Calculated properties

Within r²SCAN, the Σ5 (001) twist grain boundary in diamond-cubic C is found to have a shortest C-C distance of 1.48 Å.

rock-salt hafnium carbide was studied in rev-vdW-DF2, where its shortest C-C distance equals 3.277 Å, its shortest C-Hf distance equals 2.317 Å and its shortest Hf-Hf distance equals 3.277 Å.

the (11-22) twin boundary in WC-type WC was studied in r²SCAN, where its shortest C-C distance equals 2.61 Å, its shortest C-W distance equals 2.16 Å and its shortest W-W distance equals 2.53 Å.

the Σ35 (513)[11-2] symmetric tilt grain boundary in rock-salt TiC was studied in r²SCAN, where its shortest C-C distance equals 1.40 Å, its shortest C-Ti distance equals 1.99 Å and its shortest Ti-Ti distance equals 2.80 Å.

gaseous nPr⁺ (singlet, rearranged, cation of: propyl radical) was studied in ωB97X-D3(BJ), where its shortest C-C distance equals 1.437 Å and its shortest C-H distance equals 1.089 Å.

3C-SiC in F-43m was studied in rev-vdW-DF2, where its shortest C-C distance equals 3.091 Å, its shortest C-Si distance equals 1.893 Å and its shortest Si-Si distance equals 3.091 Å.

Within r²SCAN, the Σ3 (55-1)/(117)[1-10] asymmetric tilt grain boundary in rock-salt TaC (remark: a lower structure may exist) is found to have a shortest C-C distance of 1.53 Å, a shortest C-Ta distance of 2.07 Å and a shortest Ta-Ta distance of 2.61 Å.